{"compound": "Cs2BaSn2Te4", "space_group": "C2/m", "method": "HSE06", "formation energy from the elements [eV per atom]": -1.0}
{"compound": "Al2V3HfC2", "space_group": "#156", "method": "PBEsol+DMFT", "highest long-lived on-site d-electron moment in the paramagnetic (PM) phase [Bohr magnetons]": 0.165, "largest instantaneous d-shell magnetic moment [Bohr magnetons]": 1.807, "effective mass enhancement": 1.177}
{"compound": "MgZn4S4Se", "space_group": "R3m", "method": "PBEsol", "harmonic average of the effective mass of holes over crystal directions [m_0]": 0.403}
{"compound": "PtIr", "space_group": "Pmmn", "method": "vdW-DF2", "computed energy gap [eV]": 0.0}
{"compound": "In5B2NSb6", "space_group": "#160", "method": "r2SCAN+D3(BJ)-ATM", "electronic DOS in a window of about ±0.4 eV centered on the Fermi energy [states/eV per atom]": 0.184}
{"compound": "Li2TlI3", "space_group": "P-4m2", "system": "at 2 GPa", "method": "r2SCAN", "cell volume per atom [Å3/atom]": 32}
{"compound": "InGa3Al2P6", "space_group": "P3m1", "method": "MACE-MPA-0 (machine-learned potential)", "remark": "without LO-TO splitting", "top zone-centre optical mode [cm⁻¹]": 432}
{"compound": "Al4CdRhY2", "space_group": "#38", "method": "r2SCAN", "ρ(300 K) [uOhm cm]": 40}
{"compound": "Ge3S2Se4", "space_group": "#164", "method": "HSE06", "remark": "doubtful", "computed minimum direct band gap [eV]": 0.965}
{"compound": "KSrHgAs", "space_group": "F-43m", "method": "HLE16", "harmonic average of the effective mass of holes over crystal directions [m_0]": 0.395}
{"compound": "PtSiS", "space_group": "Pca21", "system": "at 10 GPa", "method": "HSE06", "computed minimum direct band gap [eV]": 2.612}
{"compound": "CaPbS2", "space_group": "#166", "method": "PBEsol", "remark": "without LO-TO splitting", "top zone-centre optical mode [cm⁻¹]": 250}
{"compound": "NaLi2MoF6", "space_group": "R-3", "system": "-1.5% uniaxial strain along [0001]", "method": "LDA", "computed energy gap [eV]": 1.6}
{"compound": "AlHgIrTi", "space_group": "#216", "method": "vdW-DF-cx", "computed energy gap [eV]": 0.0}
{"compound": "AgPt2LaSi2", "space_group": "#164", "method": "HSE06", "computed energy gap [eV]": 0.0}
{"compound": "LiNaAg2Se2", "space_group": "P-3m1", "method": "PBEsol", "lowest zone-centre optic mode frequency (negative when imaginary) [cm⁻¹]": 35.37}
{"compound": "Al3RhIr2", "space_group": "#65", "method": "r2SCAN", "formation energy from the elements [eV per atom]": -1.1}
{"compound": "LuNaAs2O7", "space_group": "#5", "system": "with the lattice vectors of NaScAs2O7", "method": "PBEsol", "computed energy gap [eV]": 3.7}
{"compound": "TaCa2NO3", "space_group": "#63", "method": "SevenNet-0 (machine-learned potential)", "lowest zone-centre optic mode frequency (negative when imaginary) [cm⁻¹]": -143.6}
{"compound": "RuZrCl6", "space_group": "#157", "method": "r2SCAN+rVV10", "effective mass of electrons [m_0]": 2.09}
{"compound": "AgPdO2", "space_group": "#47", "system": "under biaxial strain of +2% in the (001) plane, other dimensions fixed", "method": "MACE-MPA-0 (machine-learned potential)", "remark": "without LO-TO splitting", "top zone-centre optical mode [cm⁻¹]": 441}
{"compound": "Pt3Cu", "space_group": "#47", "method": "LDA", "cell volume per atom [Å3/atom]": 14}
{"compound": "Au6LiAg", "space_group": "Cmmm", "system": "+1.5% uniaxial strain along [010]", "method": "MACE-MPA-0 (machine-learned potential)", "ΔE vs. the undeformed cell [meV per atom]": 0.564, "uniaxial normal stress (compression negative) [GPa]": 0.700}
{"compound": "AuSr2Sb", "space_group": "#38", "method": "r2SCAN", "cell volume per atom [Å3/atom]": 32}
{"compound": "Hg3Sb2AsP3", "space_group": "#8", "method": "HSE06+D3(BJ)", "remark": "doubtful: it includes the strain energy of another functional's geometry", "formation energy from the elements [eV per atom]": 0.2}
{"compound": "Cd2MgSTe2", "space_group": "#156", "method": "PBEsol+SOC", "lowest zone-centre optic mode frequency (negative when imaginary) [cm⁻¹]": 25.64}
{"compound": "magnesium boron nitride", "space_group": "#123", "system": "[110], [001] shear strain component = +3.6%", "method": "HSE06", "computed energy gap [eV]": 1.3}
{"compound": "In2LiNaTe4", "space_group": "#82", "method": "PET-OMAD-S (machine-learned potential)", "cell volume per atom [Å3/atom]": 35}
{"compound": "Mg2V2O7", "space_group": "C2/m", "method": "PBEsol", "Debye temperature from elastic wave velocities [K]": 529.8, "harmonic average of the effective mass of holes over crystal directions [m_0]": 2.011}
{"compound": "Al4Se3S3", "space_group": "#1", "method": "r2SCAN", "cell volume per atom [Å3/atom]": 24}
{"compound": "hcp magnesium metal", "space_group": "#194", "system": "uniaxially strained by -3.6% along [11-20], zero transverse strain", "method": "r2SCAN+D3(BJ)", "electronic DOS in a window of about ±0.2 eV centered on the Fermi energy [states/eV per atom]": 0.346, "average Fermi velocity [10⁵ m/s]": 9.300, "free-carrier plasma energy averaged over all directions [eV]": 7.342, "product of resistivity and electron mean free path, averaged over directions [10⁻¹⁶ Ω m²]": 10.69, "uniaxial normal stress (compression negative) [GPa]": -3.186}
{"compound": "chalcopyrite copper aluminum telluride", "system": "-2.4% biaxial strain parallel to (001)", "method": "r2SCAN", "ΔE vs. the undeformed cell [meV per atom]": 7.647, "direction-averaged in-plane stress σip (positive for tension) [GPa]": -1.906}